{"formula": "orthorhombic Pd2B(101) on a hexagonal perovskite Ba5Ta4O15(0001) substrate", "xc": "r2SCAN+rVV10", "shortest interatomic distance across the interface [Å]": 2.41, "interface dipole potential [eV]": 2.62}
{"formula": "cubic tantalum carbide (100) on a rhombohedral NaHoS2(10-11) substrate", "xc": "r2SCAN+rVV10", "remark": "this method failed a lab check: work of separation", "work of interfacial separation [J m⁻²]": 0.569}
{"formula": "cubic ruthenium disulfide (100) on a cubic barium oxide (100) substrate", "xc": "r2SCAN+rVV10", "work of interfacial separation [J m⁻²]": 0.582, "shortest interatomic distance across the interface [Å]": 3.18, "interface dipole potential [eV]": 1.23}
{"formula": "cubic magnesium ditelluride (100) deposited on monoclinic tantalum oxynitride (100)", "xc": "r2SCAN+rVV10 with HSE06 band edges", "VBM of MgTe2 relative to TaON [eV]": 2.16, "CBM of MgTe2 relative to TaON [eV]": 0.825}
{"formula": "cubic calcium oxide (100) on a tetragonal calcium peroxide (001) substrate", "xc": "r2SCAN+rVV10", "work of interfacial separation [J m⁻²]": 0.989, "shortest interatomic distance across the interface [Å]": 2.31, "interface dipole potential [eV]": -0.953}
{"formula": "hexagonal molybdenum mononitride (11-20) on a layered lithium niobite (0001) substrate", "xc": "r2SCAN+rVV10", "remark": "this method failed a lab check: work of separation", "work of interfacial separation [J m⁻²]": 1.49}
{"formula": "fcc copper(110) on a rhombohedral LaSb5O12(10-14) substrate", "xc": "r2SCAN+rVV10", "shortest interatomic distance across the interface [Å]": 1.96, "interface dipole potential [eV]": -0.438}
{"formula": "fcc palladium(111)/rhombohedral Sr3P2O8(0001) Schottky contact", "xc": "r2SCAN+rVV10 with HSE06 band edges", "remark": "this method failed a lab check: a barrier's change between two metals on one substrate", "E_c − E_F at the interface [eV]": 5.15, "E_F − E_v at the interface [eV]": 2.38}
{"formula": "Fm-3m LaS(100) on P21/c La2SiO5(010)", "xc": "r2SCAN+rVV10", "shortest interatomic distance across the interface [Å]": 2.35, "interface dipole potential [eV]": 0.0356}
{"formula": "P42/nmc ZrO2(001) on I-42d SiO2(110)", "xc": "r2SCAN+rVV10", "shortest interatomic distance across the interface [Å]": 1.64, "interface dipole potential [eV]": -1.08}
{"formula": "Pd3AcLi2", "sg": "No. 191", "xc": "r²SCAN", "ΔH_f [eV/atom]": -0.6}
{"formula": "monolayer MoSe2 on Rh(100)", "xc": "r2SCAN+rVV10", "work of separation without relaxation [J m⁻²]": 1.50, "interlayer distance [Å]": 2.30, "contact work function [eV]": 5.20, "shift of the vacuum level caused by the 2D overlayer [eV]": -0.553}
{"formula": "tetragonal yttrium pyrogermanate (100) on a hexagonal molybdenum ditelluride (0001) substrate", "xc": "r2SCAN+rVV10", "work of interfacial separation [J m⁻²]": 0.387, "shortest interatomic distance across the interface [Å]": 2.75, "interface dipole potential [eV]": 0.341}
{"formula": "cubic K2Pt(111) on a hexagonal Al5C3N(0001) substrate", "xc": "r2SCAN+rVV10", "work of interfacial separation [J m⁻²]": 0.397, "shortest interatomic distance across the interface [Å]": 2.57, "interface dipole potential [eV]": -1.56}
{"formula": "hexagonal hafnium(10-10)/orthorhombic germanium difluoride (101) Schottky contact", "xc": "r2SCAN+rVV10 with HSE06 band edges", "remark": "this method failed a lab check: a barrier's change between two metals on one substrate", "E_c − E_F at the interface [eV]": 1.87, "E_F − E_v at the interface [eV]": 3.27}
{"formula": "Heusler Co2FeSi(110) on a fcc aluminum(110) substrate", "xc": "r2SCAN+rVV10", "work of interfacial separation [J m⁻²]": 3.25, "shortest interatomic distance across the interface [Å]": 2.43, "work function difference (Co2FeSi minus Al) [eV]": 0.722}
{"formula": "bcc niobium(110) on a tetragonal copper gallium sulfide (101) substrate", "xc": "r2SCAN+rVV10", "shortest interatomic distance across the interface [Å]": 2.43, "interface dipole potential [eV]": 0.111}
{"formula": "rhombohedral PdCoO2(01-12) on an orthorhombic PbBi2S4(001) substrate", "xc": "r2SCAN+rVV10", "shortest interatomic distance across the interface [Å]": 2.23, "interface dipole potential [eV]": 0.276}
{"formula": "C2/m CuAl(10-1) on R-3m RbLuS2(10-11)", "xc": "r2SCAN+rVV10 with HSE06 band edges", "remark": "this method failed a lab check: a barrier's change between two metals on one substrate", "E_c − E_F at the interface [eV]": 0.725, "E_F − E_v at the interface [eV]": 2.51}
{"formula": "hexagonal Nb3Se4(10-10)/fluorite calcium fluoride (111) Schottky contact", "xc": "r2SCAN+rVV10 with HSE06 band edges", "remark": "this method failed a lab check: a barrier's change between two metals on one substrate", "E_c − E_F at the interface [eV]": 2.49, "E_F − E_v at the interface [eV]": 7.00}
{"formula": "bcc molybdenum(110)/perovskite yttrium scandate (001) Schottky contact, lattice match 2", "xc": "r2SCAN+rVV10 with HSE06 band edges", "remark": "this method failed a lab check: a barrier's change between two metals on one substrate", "E_c − E_F at the interface [eV]": 2.16, "E_F − E_v at the interface [eV]": 4.14}
{"formula": "perovskite neodymium scandate (001) on an orthorhombic barium titanate (010) substrate", "xc": "r2SCAN+rVV10", "work of interfacial separation [J m⁻²]": 2.78, "shortest interatomic distance across the interface [Å]": 2.02, "interface dipole potential [eV]": -0.0103}
{"formula": "monolayer WSe2 on PdTe2", "xc": "r2SCAN+rVV10 with HSE06 band edges", "remark": "this method failed a lab check: a barrier's change between two contacts, against spectra", "E_c − E_F at the interface [eV]": 1.18, "E_F − E_v at the interface [eV]": 0.570}
{"formula": "rhombohedral barium hexafluoronickelate(IV) (11-20) deposited on tetragonal Cu2CdSiTe4(001)", "xc": "r2SCAN+rVV10 with HSE06 band edges", "VBM of BaNiF6 relative to Cu2CdSiTe4 [eV]": -3.42, "CBM of BaNiF6 relative to Cu2CdSiTe4 [eV]": -0.575}
{"formula": "hexagonal tantalum disilicide (10-10)/rhombohedral Ga3PO7(11-20) Schottky contact", "xc": "r2SCAN+rVV10 with HSE06 band edges", "remark": "this method failed a lab check: a barrier's change between two metals on one substrate", "E_c − E_F at the interface [eV]": 0.779, "E_F − E_v at the interface [eV]": 4.69}
{"formula": "Fm-3m Pt(100) on R-3m CdCN2(01-12)", "xc": "r2SCAN+rVV10 with HSE06 band edges", "remark": "this method failed a lab check: a barrier's change between two metals on one substrate", "E_c − E_F at the interface [eV]": 2.46, "E_F − E_v at the interface [eV]": 1.14}
{"formula": "I41/amd TiO2(101) on Ima2 Ca2Al2O5(010)", "xc": "r2SCAN+rVV10 with HSE06 band edges", "VBM of TiO2 relative to Ca2Al2O5 [eV]": -0.858, "CBM of TiO2 relative to Ca2Al2O5 [eV]": -2.55}
{"formula": "α-diniobium carbide", "sg": "No. 62", "experiment": "Nb2C (Mo2C type, hexagonal, P63/mmc): formation enthalpy -190 kJ/mol (298 K)", "xc": "r²SCAN", "ΔH_f [eV/atom]": -0.6}
{"formula": "Fm-3m LaN(100) on Pm-3m SrTiO3(100), fit 3", "xc": "r2SCAN+rVV10", "work of interfacial separation [J m⁻²]": 2.25, "shortest interatomic distance across the interface [Å]": 1.92, "interface dipole potential [eV]": -2.20}
{"formula": "Cmce P(010) on Fm-3m SrCl2(111)", "xc": "r2SCAN+rVV10", "work of interfacial separation [J m⁻²]": 0.234, "shortest interatomic distance across the interface [Å]": 3.23, "interface dipole potential [eV]": 0.0604}
{"formula": "hexagonal palladium silicide (11-21) on a rhombohedral gallium oxide (01-12) substrate", "xc": "r2SCAN+rVV10", "shortest interatomic distance across the interface [Å]": 1.68, "interface dipole potential [eV]": 0.492}
{"formula": "cubic ruthenium monosilicide (100) deposited on orthorhombic Si2CN4(100)", "xc": "r2SCAN+rVV10 with HSE06 band edges", "VBM of RuSi relative to Si2CN4 [eV]": 2.28, "CBM of RuSi relative to Si2CN4 [eV]": -2.79}